- LaZnInSe3 [Pnma]: r2SCAN+rVV10 V_zz(La) -5.24 ×10²¹ V/m², EFG asymmetry parameter η at the La site 0.88, magnitude of e²qQ/h at the La site 26.1 MHz, frequency of the uppermost La NQR line 5.13 MHz, V_zz(Zn) -2.83 ×10²¹ V/m², EFG asymmetry parameter η at the Zn site 0.94
- CsDyZnSe3 [Cmcm]: r2SCAN+rVV10 V_zz(Cs) 5.66 ×10²¹ V/m², EFG asymmetry parameter η at the Cs site 0.45, magnitude of e²qQ/h at the Cs site 0.470 MHz, frequency of the uppermost Cs NQR line 0.099 MHz, V_zz(Zn) -3.77 ×10²¹ V/m², EFG asymmetry parameter η at the Zn site 0.20
- La2Rh2Sb [Immm]: r2SCAN V_zz(Sb) -17.4 ×10²¹ V/m², EFG asymmetry parameter η at the Sb site 0.02, magnitude of e²qQ/h at the Sb site 228 MHz, frequency of the uppermost Sb NQR line 68.4 MHz
- EuCuCmTe3 [Cmcm]: r2SCAN+rVV10 V_zz(Eu) -6.18 ×10²¹ V/m², EFG asymmetry parameter η at the Eu site 0.26, magnitude of e²qQ/h at the Eu site 135 MHz, frequency of the uppermost Eu NQR line 39.9 MHz, V_zz(Cu) -0.71 ×10²¹ V/m², EFG asymmetry parameter η at the Cu site 1